Calculated properties

1. the gas-phase dissociative ionization e⁻ + RhCp(NCMe) → Rh(NCMe) + Cp⁺ + 2 e⁻, NCMe: acetonitrile: r2SCAN-D4//ωB97X-D3(BJ) (remark: not checked against measurements) 0 K thermochemical threshold energy 11.33 eV
2. the gas-phase dissociative ionization e⁻ + BCl2(PH3) → BCl2⁺ + PH3 + 2 e⁻: r2SCAN-D4//ωB97X-D3(BJ) (remark: not checked against measurements) 0 K thermochemical threshold energy 8.41 eV
3. the gas-phase dissociative ionization e⁻ + CoBr2 → CoBr⁺ + Br + 2 e⁻: PBE0-D3(BJ)//ωB97X-D3(BJ) (remark: not checked against measurements) 0 K thermochemical threshold energy 12.10 eV
4. Ir(PF3)2 + H⁻ channel of DEA to gaseous IrH(PF3)2: PBE0-D3(BJ)//ωB97X-D3(BJ) (remark: not checked against measurements) 0 K thermochemical threshold energy 2.56 eV
5. the gas-phase dissociative electron attachment e⁻ + InH2(NHtBu) → InH2⁻ + NHtBu: CCSD(T)//ωB97X-D3(BJ) (remark: not checked against measurements) 0 K thermochemical threshold energy 1.71 eV
6. dissociative ionization of gas-phase BH2(CF3) by electron impact to give BH(CF3)⁺ + H + 2e⁻: PBE0-D3(BJ)//ωB97X-D3(BJ) (remark: not checked against measurements) 0 K thermochemical threshold energy 13.34 eV
7. dissociative ionization of gas-phase CCl2Br2 by electron impact to give CClBr2⁺ + Cl + 2e⁻: CCSD(T)//ωB97X-D3(BJ) 0 K thermochemical threshold energy 10.79 eV
8. gas-phase reaction e + WSCl4 → WSCl3 + Cl⁺ + 2e: B2GP-PLYP-D3(BJ)//ωB97X-D3(BJ) (remark: not checked against measurements) 0 K thermochemical threshold energy 15.99 eV
9. InCl(NH2) + Cl⁻ channel of DEA to gaseous InCl2(NH2): B2GP-PLYP-D3(BJ)//ωB97X-D3(BJ) (remark: not checked against measurements) 0 K thermochemical threshold energy 0.28 eV
10. gas-phase dissociative ionization e⁻ + ScCl2(NEtMe) → ScCl(NEtMe) + Cl⁺ + 2 e⁻: ωB97M-V//ωB97X-D3(BJ) (remark: not checked against measurements) 0 K thermochemical threshold energy 18.30 eV
11. the gas-phase ion-pair formation e⁻ + CH2FCH=CH2 → allyl⁺ + F⁻ + e⁻, parent molecule: 3-fluoropropene, allyl: allyl radical: ωB97M-V//ωB97X-D3(BJ) (remark: not checked against measurements) 0 K thermochemical threshold energy 8.85 eV
12. the gas-phase ion-pair formation e⁻ + GeMe3(Me-amd) → GeMe2(Me-amd)⁺ + CH3⁻ + e⁻, Me-amd: N,N'-dimethylacetamidinato: PBE0-D3(BJ)//ωB97X-D3(BJ) (remark: not checked against measurements) 0 K thermochemical threshold energy 7.64 eV
13. dissociative ionization of gas-phase CClBr2I by electron impact to give CClBr2⁺ + I + 2e⁻: CCSD(T)//ωB97X-D3(BJ) 0 K thermochemical threshold energy 9.54 eV
14. gas-phase dissociative electron attachment e⁻ + BCl2(Me-amd) → BCl2⁻ + Me-amd, Me-amd: N,N'-dimethylacetamidinato: ωB97M-V//ωB97X-D3(BJ) (remark: not checked against measurements) 0 K thermochemical threshold energy 3.98 eV
15. reaction VBr3(g) + e⁻ → VBr2⁻(g) + Br(g): CCSD(T)//ωB97X-D3(BJ) (remark: not checked against measurements; some of this molecule's thresholds have a large triples correction) 0 K thermochemical threshold energy 1.20 eV
16. gas-phase dissociative ionization e⁻ + SnMeI2 → SnI2⁺ (rearranged) + CH3 + 2 e⁻: B2GP-PLYP-D3(BJ)//ωB97X-D3(BJ) (remark: not checked against measurements) 0 K thermochemical threshold energy 9.65 eV
17. gas-phase ion-pair formation e⁻ + NEtMe2 → CH3N(CH2)CH2CH3⁺ + H⁻ + e⁻, parent molecule: ethyldimethylamine: CCSD(T)//ωB97X-D3(BJ) (remark: not checked against measurements) 0 K thermochemical threshold energy 8.54 eV
18. gas-phase dissociative ionization e⁻ + GaMe(OtBu) → GaMe⁺ + OtBu + 2 e⁻: B2GP-PLYP-D3(BJ)//ωB97X-D3(BJ) (remark: not checked against measurements) 0 K thermochemical threshold energy 10.28 eV
19. the gas-phase dissociative electron attachment e⁻ + CH3C≡CH → CH3CC + H⁻, parent molecule: propyne: ωB97M-V//ωB97X-D3(BJ) (remark: not checked against measurements) 0 K thermochemical threshold energy 5.06 eV
20. gas-phase ion-pair formation e⁻ + Co(tmeda) → Co⁻ + tmeda⁺ + e⁻, tmeda: tetramethylethylenediamine: r2SCAN-D4//ωB97X-D3(BJ) (remark: not checked against measurements; a ground state's spin is unsure) 0 K thermochemical threshold energy 6.87 eV
21. gas-phase ion-pair formation e⁻ + tBuNH2 → tBu⁺ + NH2⁻ + e⁻, parent molecule: tert-butylamine: r2SCAN-D4//ωB97X-D3(BJ) (remark: not checked against measurements) 0 K thermochemical threshold energy 9.43 eV
22. gas-phase reaction e + Ti(O)H2 → TiH2 + O⁺ + 2e: r2SCAN-D4//ωB97X-D3(BJ) (remark: not checked against measurements) 0 K thermochemical threshold energy 20.89 eV
23. gas-phase reaction e + GeH(NH2) → Ge(NH2) + H⁺ + 2e: ωB97M-V//ωB97X-D3(BJ) (remark: not checked against measurements) 0 K thermochemical threshold energy 16.37 eV
24. dissociative ionization of gas-phase SiCl2BrI by electron impact to give SiCl2I⁺ + Br + 2e⁻: ωB97M-V//ωB97X-D3(BJ) (remark: not checked against measurements) 0 K thermochemical threshold energy 11.32 eV